Simulation summary

According to r2SCAN meta-GGA, Hf12Co3Pt in Fm-3, no. 202 (remark: doubtful: the cell and its end members may not have kept one structure) has an energy relative to the composition-weighted average of Hf3Pt and Hf3Co in their Pm-3n forms of 1.305 meV atom⁻¹.